Simulation summary

| crystal | symmetry | case | measured | theory | remark | ionization potential (IP) [eV] |
|---|---|---|---|---|---|---|
| AsSbI$_{6}$ | R3 | sheet, 2 monolayers | - | PBE+D3(BJ) | - | 5.93 |
| magnesium germanium nitride (MgGeN$_{2}$) | P3m1 | (11$\bar{2}$0) surface plane, d$_{slab}$ = 6.5 Å | - | PBE+D3(BJ) | - | 4.91 |
| Ge$_{2}$AsP | Cm | sheet, 2 monolayers | - | r2SCAN+D3(BJ) | doubtful | 5.09 |
| GaB2N2As | Cm | (010) surface, 7.5 Å film | - | PBE+D3(BJ) | - | 5.01 |
| alpha-lead fluoride | Pnma | (0 0 1) surface plane, d$_{slab}$ = 11.5 Å | - | revTPSS | - | 6.27 |
| NaCl-type rubidium bromide | - | (0 0 1) surface plane, d$_{slab}$ = 17.0 Å | - | DFT-HSE06 | - | 6.61 |
| CsAsF6 | R-3 | (11-20) surface, 11.1 Å film | - | DFT-PBE | - | 9.17 |
| trigonal lithium niobate | - | (11$\bar{2}$0) surface plane, d$_{slab}$ = 5.2 Å | - | DFT-PBE | - | 6.75 |
| 2H-WSSe | P63mc | sheet, 2 layers | - | r2SCAN+D3(BJ) | doubtful | 4.48 |
| Sb$_{2}$TeS$_{2}$ | - | sheet | - | DFT-r2SCAN | - | 5.21 |
| Bi$_{4}$Sb$_{2}$Se$_{6}$Te$_{3}$ | - | sheet | - | PBE+D3 | - | 5.69 |
| zinc-blende aluminum nitride | - | (1 1 0) surface plane, d$_{slab}$ = 6.2 Å | AlN (P63mc): ionisation energy = 9.5 eV (air-exposed epitaxial film, unchanged after sputter and anneal, synchrotron ARUPS) | DFT-r2SCAN | - | 5.98 |
| ZnK4P2(11-20) slab | R-3m | thickness t = 11.3 Å | - | DFT-r2SCAN | - | 2.73 |
| Mg$_{2}$BaSb$_{2}$ | P$\bar{3}$m1 | (10$\bar{1}$1) surface plane, d$_{slab}$ = 14.9 Å | - | DFT (LDA) | - | 4.59 |
| Bi$_{2}$Sb$_{2}$Te$_{5}$Se | Cm | sheet, 2 monolayers | - | PBE+D3(BJ) | doubtful | 5.10 |
| In2GaP3 | Imm2 | (010) surface, 18.2 Å film | - | DFT-r2SCAN | - | 5.27 |
| wurtzite MgTe | P63mc | (11-20) surface, 6.8 Å film | - | HSE06@PBE | - | 6.27 |
| indium monotelluride (InTe) | P6$_{3}$/mmc | sheet, 1L | - | r2SCAN+rVV10 | - | 5.70 |
| InAs | - | (110) film, about 9 Å thick | - | DFT-PBEsol | - | 4.91 |
| chromium sulfide bromide (CrSBr) | Pmmn | sheet, 1L | - | DFT-HSE06 | - | 7.06 |
| sodium yttrium fluoride (NaYF$_{4}$) | R$\bar{3}$m | (11$\bar{2}$0) surface plane, d$_{slab}$ = 3.8 Å | - | DFT-PBE | - | 7.98 |
| bismuth telluroiodide (BiTeI) | P3m1 | sheet, 1L | - | r2SCAN+SOC | doubtful | 6.08 |
| Pb$_{3}$C$_{2}$Ge | P3m1 | (11$\bar{2}$0) surface plane, d$_{slab}$ = 5.9 Å | - | DFT-r2SCAN | - | 4.19 |
| Pt$_{3}$ZrSe$_{8}$ | - | sheet | - | DFT-PBEsol | - | 5.38 |
| AlGaNP | R3m | (11$\bar{2}$0) surface plane, d$_{slab}$ = 7.0 Å | - | DFT-r2SCAN | - | 4.97 |
| W$_{3}$Se$_{4}$S$_{2}$ | - | sheet | - | SCAN | - | 5.46 |
| rubidium hexafluoroantimonate (RbSbF$_{6}$) | R$\bar{3}$ | (11$\bar{2}$0) surface plane, d$_{slab}$ = 15.5 Å | - | r2SCAN+D3(BJ)-ATM | - | 10.19 |
| HfSSe | P3m1 | sheet, 2 monolayers | - | r2SCAN+rVV10 | doubtful | 6.17 |
| Ca$_{3}$H$_{2}$I$_{4}$ | I4/mmm | (1 0 0) surface plane, d$_{slab}$ = 4.5 Å | - | DFT-PBEsol | - | 6.18 |
| rock-salt gallium nitride | - | (0 0 1) surface plane, d$_{slab}$ = 8.5 Å | GaN (P63mc): ionisation energy = 7.5 eV (p-type; sum of electron affinity and band gap) | DFT-PBE | - | 4.68 |
| GaAl2As3 | I-4m2 | (100) surface, 10.0 Å film | - | DFT (LDA) | - | 5.25 |
| trigonal yttrium oxysulfide | - | (11$\bar{2}$0) surface plane, d$_{slab}$ = 7.5 Å | - | DFT-PBEsol | - | 4.57 |